DFT results

monoclinic GaInO₄Zn [P2/m, #10], F-Al pair (Fᵢ–Al_Ga), Ga and Zn ordered in rows, charge +2, spin 3/2, about C1 symmetry, nucleus: Al with 5 O at 1.82 to 1.96 Å and 1 F at 1.84 Å, part of the defect, 1.96 Å from the atom with the most spin by HSE06 (remark: the isotropic part lacks core polarization) → principal ²⁷Al hyperfine coupling of smallest magnitude -8.47 MHz, intermediate-magnitude principal value of the ²⁷Al hyperfine tensor -10.1 MHz, aluminum-27 A-tensor principal value with the largest magnitude -10.7 MHz